{"formula": "RbOH·3H₂O", "sg": "#8", "xc": "r²SCAN+rVV10", "density [g/cm^3]": 2.40, "decomposition energy (negative if stable) [meV per atom]": 30, "atomization energy per atom [eV atom⁻¹]": 3.56}
{"formula": "CaMnO₇P₂", "sg": "#2", "xc": "r²SCAN+U", "density [g/cm^3]": 3.43, "decomposition energy (negative if stable) [meV per atom]": -6}
{"formula": "GdBi3O4Cl4", "sg": "Pmm2", "xc": "r²SCAN+rVV10", "density [g/cm^3]": 7.48, "decomposition energy (negative if stable) [meV per atom]": -8, "atomization energy per atom [eV atom⁻¹]": 4.38}
{"formula": "Ba₄Cu₂O₉Sc₂", "sg": "#69", "xc": "r2SCAN", "density [g/cm^3]": 5.56, "atomization energy per atom [eV atom⁻¹]": 5.62}